Formula; System; Functional; net atomic charge of B from Bader analysis, top layer [e]; Bader charge of B in the second atomic layer [e]; Bader charge of the B atom in the third atomic layer [e]; B Bader charge (4th atomic layer) [e]; Bader charge of the B atom in the fifth atomic layer [e]
clean GaN(11-20); neutral B atom on Ga's site, 1.14 nm² cell; r2SCAN+rVV10; 2.26; 2.22; 2.19; 2.20; 2.20